compound; system; method; remark; Eth (thermochemical, 0 K) [eV]
gas-phase electron-impact dissociative ionization e + Pt(CO)₂(NH₃) → Pt(CO)(NH₃)⁺ + CO + 2e; -; CCSD(T)//ωB97X-D3(BJ); not checked against measurements; 8.47
gas-phase ion-pair formation e⁻ + Mo(NtBu)2Cl → Mo(NtBu)2⁺ + Cl⁻ + e⁻; -; ωB97M-V//ωB97X-D3(BJ); not checked against measurements; 7.43
gas-phase dissociative electron attachment e⁻ + SnH(OMe) → SnH + OCH3⁻; -; CCSD(T)//ωB97X-D3(BJ); not checked against measurements; 1.80
gas-phase dissociative ionization e⁻ + Pt(MeCp)Me2 → Pt(MeCp)Me + CH3⁺ + 2 e⁻; -; B2GP-PLYP-D3(BJ)//ωB97X-D3(BJ); "not checked against measurements; a ground state's spin is unsure"; 12.22
gas-phase ion-pair formation e⁻ + Ta(O)H(OiPr)2 → TaH(OiPr)2⁺ + O⁻ + e⁻; -; B2GP-PLYP-D3(BJ)//ωB97X-D3(BJ); not checked against measurements; 13.00
gas-phase dissociative electron attachment e⁻ + n-C3F7I → CF3CFCF2I + F⁻; parent molecule: heptafluoro-1-iodopropane; r2SCAN-D4//ωB97X-D3(BJ); not checked against measurements; 1.42
gas-phase dissociative electron attachment e⁻ + PhCF3 → C7H5F2⁻ (SMILES F[C](F)c1ccccc1) + F; parent molecule: trifluoromethylbenzene; r2SCAN-D4//ωB97X-D3(BJ); not checked against measurements; 3.97
reaction GaF₂(NH₂)(g) + e⁻ → GaF₂(g) + NH₂⁺(g) + 2e⁻; -; r2SCAN-D4//ωB97X-D3(BJ); not checked against measurements; 14.56
gas-phase ion-pair formation e⁻ + GaMe2(hfac) → GaMe(hfac)⁺ + CH3⁻ + e⁻; hfac: hexafluoroacetylacetonato; ωB97M-V//ωB97X-D3(BJ); not checked against measurements; 9.64
the gas-phase ion-pair formation e⁻ + AlH(OMe) → AlH⁺ + OCH3⁻ + e⁻; -; PBE0-D3(BJ)//ωB97X-D3(BJ); not checked against measurements; 10.13
gas-phase dissociative ionization e⁻ + RuCpCl → RuCp + Cl⁺ + 2 e⁻; -; r2SCAN-D4//ωB97X-D3(BJ); not checked against measurements; 18.12
gas-phase dissociative ionization e⁻ + Et2S2 → CH3CH2SS + C2H5⁺ + 2 e⁻; parent molecule: diethyl disulfide; r2SCAN-D4//ωB97X-D3(BJ); not checked against measurements; 10.43
electron-impact cracking of SeO₂Cl gas to SeO₂⁺ + Cl + 2e⁻; -; r2SCAN-D4//ωB97X-D3(BJ); not checked against measurements; 12.42
the gas-phase dissociative ionization e⁻ + Si(SiCl3)Cl2 → SiCl2 + SiCl3⁺ + 2 e⁻; -; CCSD(T)//ωB97X-D3(BJ); not checked against measurements; 9.36
gas-phase dissociative electron attachment e⁻ + MoMeF2 → MoMeF + F⁻; -; ωB97M-V//ωB97X-D3(BJ); not checked against measurements; 2.13
the gas-phase dissociative electron attachment e⁻ + BH(NMe3) → BH⁻ + NMe3; -; B2GP-PLYP-D3(BJ)//ωB97X-D3(BJ); "not checked against measurements; a ground state's spin is unsure"; 0.93